Within scalar-relativistic Hartree-Fock, a neutral Ni atom interacting with a neutral Au atom in vacuum (state: lowest found, energy reference: free atoms) (remark: not checked against measurements) is found to have a two-body interaction energy at 0.8 Å separation of 448.7 eV, a two-body interaction energy at 0.9 Å separation of 271.9 eV, a two-body interaction energy at 1 Å separation of 170.7 eV, a two-body interaction energy at 1.1 Å separation of 109.3 eV, a two-body interaction energy at 1.2 Å separation of 71.62 eV and a two-body interaction energy at 1.3 Å separation of 47.54 eV. Within scalar-relativistic MP2, a neutral Se atom interacting with a neutral Sb atom in vacuum (state: lowest found, energy reference: free atoms) (remark: not checked against measurements) is found to have a two-body interaction energy at 2.2 Å separation of -2.423 eV. Within scalar-relativistic MP2, a neutral Ga atom interacting with a neutral Y atom in vacuum (state: lowest found, energy reference: free atoms) (remark: not checked against measurements) is found to have a two-body interaction energy at 1.5 Å separation of 18.02 eV, a two-body interaction energy at 1.6 Å separation of 12.09 eV, a two-body interaction energy at 1.8 Å separation of 5.305 eV, a two-body interaction energy at 2 Å separation of 2.098 eV and a two-body interaction energy at 2.2 Å separation of 0.316 eV. Within scalar-relativistic LDA, an isolated pair of neutral In and W atoms (lowest electronic state found, relative to the separate atoms) (remark: not checked against measurements) is found to have a two-body interaction energy at 0.9 Å separation of 430.0 eV and a two-body interaction energy at 1 Å separation of 268.7 eV. a pair of neutral Ne atoms in vacuum (state: lowest found, energy reference: free atoms) was studied in scalar-relativistic r2SCAN (remark: this method missed its lab check on noble gases' repulsion below 80 eV), where its two-body interaction energy at 0.8 Å separation equals 66.42 eV, its two-body interaction energy at 0.9 Å separation equals 50.05 eV, its two-body interaction energy at 1 Å separation equals 35.81 eV, its two-body interaction energy at 1.1 Å separation equals 23.67 eV, its two-body interaction energy at 1.2 Å separation equals 15.08 eV and its two-body interaction energy at 1.3 Å separation equals 9.513 eV. an isolated pair of neutral B and Sb atoms (lowest electronic state found, relative to the separate atoms) was studied in scalar-relativistic Hartree-Fock (remark: not checked against measurements), where its two-body interaction energy at 0.9 Å separation equals 77.28 eV, its two-body interaction energy at 1 Å separation equals 51.00 eV, its two-body interaction energy at 1.1 Å separation equals 34.14 eV, its two-body interaction energy at 1.2 Å separation equals 22.81 eV, its two-body interaction energy at 1.3 Å separation equals 14.98 eV and its two-body interaction energy at 1.4 Å separation equals 9.586 eV. Within scalar-relativistic LDA, an isolated pair of neutral C and Se atoms (lowest electronic state found, relative to the separate atoms) (remark: not checked against measurements) is found to have a two-body interaction energy at 0.125 Å separation of 9680.1 eV, a two-body interaction energy at 0.15 Å separation of 6972.3 eV, a two-body interaction energy at 0.2 Å separation of 3975.4 eV, a two-body interaction energy at 0.25 Å separation of 2512.7 eV, a two-body interaction energy at 0.3 Å separation of 1713.0 eV and a two-body interaction energy at 0.35 Å separation of 1196.5 eV. an isolated pair of neutral V and Kr atoms (lowest electronic state found, relative to the separate atoms) was studied in scalar-relativistic CCSD(T) (remark: not checked against measurements), where its two-body interaction energy at 1.6 Å separation equals 12.42 eV, its two-body interaction energy at 1.8 Å separation equals 5.738 eV, its two-body interaction energy at 2 Å separation equals 2.649 eV, its two-body interaction energy at 2.2 Å separation equals 1.288 eV, its two-body interaction energy at 2.4 Å separation equals 0.708 eV and its two-body interaction energy at 2.6 Å separation equals 0.453 eV. a neutral Os atom interacting with a neutral Bi atom in vacuum (state: lowest found, energy reference: free atoms) was studied in scalar-relativistic ωB97M-V (remark: not checked against measurements), where its two-body interaction energy at 1 Å separation equals 377.1 eV and its two-body interaction energy at 1.1 Å separation equals 242.4 eV. a neutral Zr atom interacting with a neutral I atom in vacuum (state: lowest found, energy reference: free atoms) was studied in scalar-relativistic CCSD(T) (remark: not checked against measurements), where its two-body interaction energy at 1.5 Å separation equals 40.47 eV, its two-body interaction energy at 1.6 Å separation equals 26.99 eV and its two-body interaction energy at 1.8 Å separation equals 10.55 eV. a neutral Al atom interacting with a neutral Cr atom in vacuum (state: lowest found, energy reference: free atoms) was studied in scalar-relativistic PBE0 (remark: not checked against measurements), where its two-body interaction energy at 0.45 Å separation equals 892.7 eV, its two-body interaction energy at 0.5 Å separation equals 658.9 eV, its two-body interaction energy at 0.6 Å separation equals 388.1 eV, its two-body interaction energy at 0.7 Å separation equals 247.5 eV, its two-body interaction energy at 0.8 Å separation equals 161.9 eV and its two-body interaction energy at 0.9 Å separation equals 103.8 eV. a neutral In atom interacting with a neutral La atom in vacuum (state: lowest found, energy reference: free atoms) was studied in scalar-relativistic CCSD(T) (remark: not checked against measurements), where its two-body interaction energy at 1 Å separation equals 301.0 eV, its two-body interaction energy at 1.1 Å separation equals 195.5 eV, its two-body interaction energy at 1.2 Å separation equals 130.8 eV, its two-body interaction energy at 1.3 Å separation equals 89.82 eV, its two-body interaction energy at 1.4 Å separation equals 62.60 eV and its two-body interaction energy at 1.5 Å separation equals 43.83 eV.